Calculated properties

rev-vdW-DF2 run on interstitial oxygen just below the rhodium (111) surface, 1.8 O atoms/nm², lowest-energy site 2.15–4.3 Å below the surface finished: h_O above the clean-surface top atomic plane = -2.72 Å, minimum O–Rh interatomic distance = 1.89 Å, q_Bader(O) = -0.81 e